r²SCAN predicts that tetragonal Ca₂GaIr₄P₃ (space group P4̄m2) has a Ca 3d PDOS at EF (states/eV/Ca atom) of 0.21, an Ir 5d PDOS at EF (states/eV/Ir atom) of 0.28, a Ga 4s PDOS at EF (states/eV/Ga atom) of 0.047, a Ga 4p PDOS at EF (states/eV/Ga atom) of 0.30 and a P 3p PDOS at EF (states/eV/P atom) of 0.18.
r²SCAN gives Sillén-type BaBiBrO₂ a convex hull distance ΔE_hull of 0.0 meV/atom, a cohesive energy per atom of 4.41 eV/atom, a density of 6.52 g/cc and a formation energy per atom including spin-orbit coupling of -2.065 eV/atom.